| crystal | space group | theory | result | lab value |
|---|---|---|---|---|
| monoclinic Ba6Ge2O | P21/c | HSE06 | calculated Eg (direct) 0.35 eV | - |
| GaN | - | HSE06 | calculated Eg (direct) 3.21 eV; theoretical density 6.11 g/cm3; energy relative to competing phases -554 meV atom⁻¹ | band gap = 3.4 eV (wurtzite, at Γ), density = 6.1 g/cm³ (298 K) |